DFT results

When Cr on Ti's site in rutile TiO2 (P42/mnm) (charge +1, spin 1/2, about C1 symmetry, nucleus: Ti with 6 O at 1.92 to 2.00 Å, 2.96 Å from the atom with the most spin) is calculated with r2SCAN on HSE06 geometries (remark: hardly checked against measurements for such a metal; in a test radical the isotropic part was over 25% off the all-electron value), the isotropic hyperfine parameter a for ⁴⁷Ti is -8.51 MHz and the ⁴⁷Ti anisotropic hyperfine coupling b (A∥ = a + 2b) is -0.58 MHz.
We ran DD-PBE0 on HSE06 geometries on Ti on Hf's site next to Zr on Hf's site in HfO2 (Pca21) (charge +1, spin 1/2, about C1 symmetry, nucleus: Ti with 7 O at 1.88 to 2.27 Å, part of the defect, 2.15 Å from the atom with the most spin) (remark: transition-metal guests' couplings missed their lab check; a lower, rearranged state exists; much of the isotropic part may be the PAW potential's error; the electron may be partly the host's own; the orbital term is left out, and may be large) and found that its isotropic hyperfine parameter a for ⁴⁷Ti is 3.22 MHz.